Simulation summary

Task: estimate the WC result for Hf$_{3}$TaC$_{4}$ (space group P4/mmm).
Answer: DOS within ~0.2 eV of E$_{F}$ 0.193 states/eV per atom

Task: estimate the HSE06 result for Co2TiSi2 (space group I4/mmm).
Answer: DOS within ~0.2 eV of E$_{F}$ 0.347 states/eV per atom, Voigt–Reuss–Hill shear modulus 109.4 GPa, isotropic Young's modulus in the Voigt–Reuss–Hill (VRH) scheme 278.6 GPa, elastic constant C$_{11}$ 330.2 GPa, elastic constant C$_{12}$ 142.2 GPa and elastic constant C$_{13}$ 131.2 GPa

Q: What does optB86b-vdW give for La$_{2}$Pt$_{4}$ZnAg$_{3}$ (space group C222) ((100) biaxial strain, ε = +1%)?
A: The DOS within ~0.2 eV of E$_{F}$ is 0.363 states/eV per atom.

Task: estimate the PBEsol result for Co$_{2}$Zn$_{2}$Si (space group P-3m1) (with the lattice vectors of Co$_{2}$Al$_{2}$Si).
Answer: DOS within ~0.2 eV of E$_{F}$ 0.562 states/eV per atom, unscreened plasma energy averaged over polarisation directions 4.485 eV, intraband plasma frequency ω$_{p}$ (E ∥ ab) 5.068 eV, c-axis Drude plasma frequency 2.996 eV, direction-averaged ρλ 13.15 10⁻¹⁶ Ω m² and basal-plane ρλ 10.42 10⁻¹⁶ Ω m²

Q: What does PBEsol give for YZrTi$_{2}$P$_{2}$ (space group I4mm) (with the lattice vectors of ScZrTi$_{2}$P$_{2}$)?
A: The DOS within ~0.2 eV of E$_{F}$ is 0.698 states/eV per atom.

Q: What does PBEsol give for Ti$_{4}$C$_{3}$ (space group R3m) (with the lattice vectors of Mo$_{4}$C$_{3}$)?
A: The DOS within ~0.2 eV of E$_{F}$ is 0.455 states/eV per atom.

Q: What does r2SCAN give for EuMoCoP$_{2}$ (space group I-4m2) (remark: doubtful: it relaxed to a cell whose proportions differ from the given one's by over 8%)?
A: The DOS within ~0.2 eV of E$_{F}$ is 0.921 states/eV per atom, the spin polarization ratio near the Fermi energy is 49.80 %, the Voigt–Reuss–Hill shear modulus is 30.36 GPa, the isotropic Young's modulus in the Voigt–Reuss–Hill (VRH) scheme is 80.60 GPa, the elastic constant C$_{11}$ is 169.2 GPa and the elastic constant C$_{12}$ is 67.77 GPa.

Task: estimate the PBEsol+SOC result for TaRu2Cu (space group I-4m2).
Answer: DOS within ~0.2 eV of E$_{F}$ 1.256 states/eV per atom

Q: What does LDA+U give for Cs2CuPbF6 (space group Fm-3m)?
A: The DOS within ~0.2 eV of E$_{F}$ is 0.337 states/eV per atom, the spin polarization ratio near the Fermi energy is -100 % and the maximum site-projected spin moment is 0.681 Bohr magnetons.

Q: What does rev-vdW-DF2 give for YSc$_{2}$Ni$_{3}$ (space group P4/mmm) (with the lattice vectors of YSc$_{2}$Pd$_{3}$)?
A: The DOS within ~0.2 eV of E$_{F}$ is 0.764 states/eV per atom.

Q: What does HSE06 give for SrCa$_{2}$LaNi (space group P4/mmm)?
A: The DOS within ~0.2 eV of E$_{F}$ is 0.537 states/eV per atom.

Q: What does PBEsol+SOC give for HfAl2Mn3 (space group P4/mmm) (+5.4% shear strain between [100] and [001])?
A: The DOS within ~0.2 eV of E$_{F}$ is 1.067 states/eV per atom, the maximum site-projected spin moment is 2.726 Bohr magnetons and the largest absolute orbital contribution to an atom's magnetic moment is 0.033 Bohr magnetons.

Task: estimate the OFR2 result for TaMo$_{3}$CN (space group Imm2).
Answer: DOS within ~0.2 eV of E$_{F}$ 0.400 states/eV per atom

Q: What does r2SCAN give for Nb$_{3}$Mo$_{4}$ (space group R-3m)?
A: The DOS within ~0.2 eV of E$_{F}$ is 0.489 states/eV per atom.

Q: What does PBEsol give for CuIr$_{3}$ (space group Cmmm) (ε_[100] = +2.4%, uniaxial)?
A: The DOS within ~0.2 eV of E$_{F}$ is 1.567 states/eV per atom, the average band velocity magnitude at E$_{F}$ is 3.020 10⁵ m/s, the strain-induced change in total energy is 8.042 meV/atom and the stress along the uniaxial loading direction (positive for tension) is 7.492 GPa.

Q: What does WC give for NiLi$_{3}$ (space group P4/mmm)?
A: The DOS within ~0.2 eV of E$_{F}$ is 0.608 states/eV per atom and the average band velocity magnitude at E$_{F}$ is 4.691 10⁵ m/s.